Computed values

| crystal | space group | theory | result |
|---|---|---|---|
| BaAu₂SbAs | No. 11 | r²SCAN+rVV10 | principal component of the electric field gradient at the barium site -2.77 ×10²¹ V/m²; Ba-site field-gradient asymmetry parameter 0.41; magnitude of CQ(Ba) 15.8 MHz; highest-frequency Ba NQR line 8.13 MHz; principal component of the electric field gradient at the antimony site -7.11 ×10²¹ V/m²; Sb-site field-gradient asymmetry parameter 0.61 |
| LaAgAuIn | No. 216 | r²SCAN | plasma frequency ωp 4.54 eV; Fermi velocity vF (rms) 7.06 ×10⁵ m/s; ρ0 × λ 17.5 ×10⁻¹⁶ Ω m² |